Calculated properties

compound, space group, case, theory, remark, result
In2AlGa5Sb2As6, Fmm2, -, HSE06, -, average distance between Ga and its 4 nearest neighbours 2.534 Å
KAuS3(001) surface, C2/c, slab thickness = 6.9 Å, HSE06, -, E_surf 0.1 J/m²
Pd3Tl2Se2, R-3m, -, rMS-RPBEl, -, volume 21 Å3/atom
VCu2, P6/mmm, "(10-11) surface, 10.0 Å film", PBEsol, -, DOS within ~0.2 eV of EF 0.589 states/eV per atom
Mg7Sc7P2Se12, P1, middle dopant–dopant configuration, HSE06, doubtful: it includes the strain energy of another functional's geometry, E(pair) − E(isolated defects) 0.019 eV
Pb3SnS2Se2, P-1, "substitutional Tl on the Pb site (next to 4 S and 2 Se), 1 out of 12", HSE06, -, theoretical largest spacing between adjacent energy levels near the Fermi level 0.507 eV; theoretical ε(lowest unoccupied) − ε(highest occupied) 0.000 eV
BaCuGe3(100) surface, I4mm, slab thickness = 4.5 Å, HSE12s+SOC, -, theoretical bandgap energy 0.0 eV
Sc7P3, P6_3mc, "neutral native Sc interstitial, supercell of 40 atoms", HSE06, -, DOS within ~0.4 eV of EF 0.582 states/eV per atom